DFT results

[RPBE on r2SCAN+rVV10 geometries] orthorhombic (Pca2_1) Hf0.5Zr0.5O2(001) ferroelectric capacitor with Ti-terminated TiN(111) electrodes at zero bias, 8 cation planes thick, ordered alloy, rock-salt TiN strained to fit the film, abrupt single-domain model, polarization counted from cubic fluorite, with 1/2 N added for each outermost cation at its top interface, polarized toward the top interface (remark: the same calculation in HSE06 missed its lab check; a band edge is near the Fermi level in r2SCAN+rVV10, so carriers may spill into the film): electron barrier height for polarization directed away from the interface = 0.72 eV, φBn at the interface where P points from the film into the electrode = 0.27 eV, EF − EV at the interface that the polarisation points away from = 3.40 eV, hole injection barrier at the electrode to which the polarization points = 3.86 eV
[PBEsol on r2SCAN+rVV10 geometries] a shorted capacitor of wurtzite Al0.67Sc0.33N (0001) between Ti(0001) electrodes, 8 cation planes thick, ordered alloy with zigzag chains of the rarer cation, hcp Ti strained to fit the film, single domain (remark: the same calculation in HSE06 missed its lab check; an electrode reconstructed; an interface reacted): electron barrier height for polarization directed away from the interface = 0.65 eV, φBn at the interface where P points from the film into the electrode = 0.86 eV, EF − EV at the interface that the polarisation points away from = 2.11 eV, hole injection barrier at the electrode to which the polarization points = 1.90 eV
[PBEsol on r2SCAN+rVV10 geometries] short-circuited V/PbTiO3/V heterostructure (tetragonal P4mm film, all layers (001)-oriented), 17 cation planes thick, ending in TiO2, bcc V strained to fit the film, abrupt single-domain model (remark: the same calculation in HSE06 missed its lab check; the electrode is strained by up to 7.9%; sensitive to the k-mesh; carriers spilled into the film in r2SCAN+rVV10, so barriers and fields reflect a pinned band edge, not the interface): electron barrier height for polarization directed away from the interface = -0.02 eV, φBn at the interface where P points from the film into the electrode = -0.33 eV, EF − EV at the interface that the polarisation points away from = 1.66 eV, hole injection barrier at the electrode to which the polarization points = 1.97 eV
[TASK on r2SCAN+rVV10 geometries] short-circuited Pt/PbTiO3/Pt heterostructure (tetragonal P4mm film, all layers (001)-oriented), 16 cation planes thick, ending in TiO2 below and PbO above, fcc Pt strained to fit the film, abrupt single-domain model, polarized toward the top interface (remark: the same calculation in HSE06 missed its lab check): electron barrier height for polarization directed away from the interface = 1.24 eV, φBn at the interface where P points from the film into the electrode = 1.12 eV, EF − EV at the interface that the polarisation points away from = 1.32 eV, hole injection barrier at the electrode to which the polarization points = 1.43 eV
[HSE06 band edges on the r2SCAN+rVV10 line-up] a shorted capacitor of tetragonal (P4mm) PbTiO3 (001) between SrO-ended SrVO3(001) electrodes, 17 cation planes thick, ending in TiO2, cubic perovskite SrVO3 strained to fit the film, abrupt single-domain model (remark: this method missed its lab check; sensitive to spin; carriers spilled into the film in r2SCAN+rVV10, so barriers and fields reflect a pinned band edge, not the interface): electron barrier height for polarization directed away from the interface = 1.32 eV, φBn at the interface where P points from the film into the electrode = -0.05 eV, EF − EV at the interface that the polarisation points away from = 1.54 eV, hole injection barrier at the electrode to which the polarization points = 2.91 eV
[r2SCAN+rVV10] shorted BaTiO3 FeCAP (P4mm phase, (001) orientation) with RuO2-terminated SrRuO3(001) on both sides, 17 cation planes thick, ending in BaO, cubic perovskite SrRuO3 strained to fit the film, abrupt single-domain model, with La in place of all the outermost cations at its top interface, polarized away from the top interface (remark: the same calculation in HSE06 missed its lab check; sensitive to spin; a band edge is near the Fermi level in r2SCAN+rVV10, so carriers may spill into the film): electron barrier height for polarization directed away from the interface = 0.38 eV, φBn at the interface where P points from the film into the electrode = 0.15 eV, EF − EV at the interface that the polarisation points away from = 1.85 eV, hole injection barrier at the electrode to which the polarization points = 2.07 eV
[RPBE on r2SCAN+rVV10 geometries] short-circuited capacitor of tetragonal P4mm PbTiO3(001) with Ni-terminated NiAl(001) electrodes, 17 cation planes thick, ending in PbO, CsCl-type NiAl strained to fit the film, abrupt single-domain model (remark: the same calculation in HSE06 missed its lab check): electron barrier height for polarization directed away from the interface = 0.97 eV, φBn at the interface where P points from the film into the electrode = 0.32 eV, EF − EV at the interface that the polarisation points away from = 0.79 eV, hole injection barrier at the electrode to which the polarization points = 1.44 eV
[HSE06 band edges on the r2SCAN+rVV10 line-up] short-circuited Pt/BaTiO3/Pt heterostructure (tetragonal P4mm film, all layers (001)-oriented), 17 cation planes thick, ending in TiO2, at -2% biaxial strain, fcc Pt strained to fit the film, abrupt single-domain model (remark: this method missed its lab check; sensitive to the k-mesh; carriers spilled into the film in r2SCAN+rVV10, so barriers and fields reflect a pinned band edge, not the interface): electron barrier height for polarization directed away from the interface = 0.93 eV, φBn at the interface where P points from the film into the electrode = 0.15 eV, EF − EV at the interface that the polarisation points away from = 2.47 eV, hole injection barrier at the electrode to which the polarization points = 3.25 eV
[LDA on r2SCAN+rVV10 geometries] short-circuited SrVO3(001)/wurtzite AlN(0001)/SrVO3(001) capacitor with SrO-terminated electrodes, 8 cation planes thick, cubic perovskite SrVO3 strained to fit the film, single domain (remark: the same calculation in HSE06 missed its lab check; an electrode reconstructed; an interface reacted; sensitive to spin; a band edge is near the Fermi level in r2SCAN+rVV10, so carriers may spill into the film): electron barrier height for polarization directed away from the interface = 4.10 eV, φBn at the interface where P points from the film into the electrode = 0.05 eV, EF − EV at the interface that the polarisation points away from = 0.06 eV, hole injection barrier at the electrode to which the polarization points = 4.11 eV
[TASK on r2SCAN+rVV10 geometries] metal–insulator–metal stack (P42/nmc ZrO2 (100) film, TiN (111) electrodes with Ti termination, short-circuited), 8 cation planes thick, clamped to the polar phase's lattice, pseudocubic indices, fourfold axis in the plane along the polar phase's long axis, rock-salt TiN strained to fit the film, abrupt single-domain model (remark: the same calculation in HSE06 missed its lab check; a band edge is near the Fermi level in r2SCAN+rVV10, so carriers may spill into the film): conduction band offset from the electrode Fermi level, mean of both interfaces = 0.38 eV, valence band offset to the electrode Fermi level, averaged over both interfaces = 4.96 eV
[LDA on r2SCAN+rVV10 geometries] orthorhombic (Pca2_1) Hf0.5Zr0.5O2(001) ferroelectric capacitor with Mo(110) electrodes at zero bias, 8 cation planes thick, ordered alloy, bcc Mo strained to fit the film, abrupt single-domain model, polarization counted from cubic fluorite, with 1/6 O added for each outermost cation at its top interface, polarized toward the top interface (remark: the same calculation in HSE06 missed its lab check): electron barrier height for polarization directed away from the interface = 1.35 eV, φBn at the interface where P points from the film into the electrode = 1.25 eV, EF − EV at the interface that the polarisation points away from = 2.65 eV, hole injection barrier at the electrode to which the polarization points = 2.74 eV
[PBEsol with a finer k-mesh on r2SCAN+rVV10 geometries] orthorhombic (Pca2_1) Hf0.5Zr0.5O2(111) ferroelectric capacitor with Ru(0001) electrodes at zero bias, 6 cation planes thick, ordered alloy, hcp Ru strained to fit the film, abrupt single-domain model, polarization counted from cubic fluorite, with 1/4 O removed for each outermost cation at its top interface, polarized away from the top interface (remark: the same calculation in HSE06 missed its lab check): electron barrier height for polarization directed away from the interface = 1.41 eV, φBn at the interface where P points from the film into the electrode = 1.74 eV, EF − EV at the interface that the polarisation points away from = 2.60 eV, hole injection barrier at the electrode to which the polarization points = 2.27 eV